| Formula | Symmetry | System | Functional | Remark | Average electron effective mass [m_e] |
|---|---|---|---|---|---|
| InGaS2 | - | 2D form, +1% in-plane biaxial strain | DFT-PBEsol | - | 0.21 |
| Hf2ZrTiO8 | #111 | under uniaxial strain of +1.5% in the [100] direction | DFT-PBEsol | doubtful | 2.13 |
| Al2GaBAs4 | #111 | +1.2% (001) biaxial strain | r2SCAN+rVV10 | - | 0.21 |
| Cu2AlGaO4 | #164 | -3% (0001) biaxial strain | TPSS | - | 0.53 |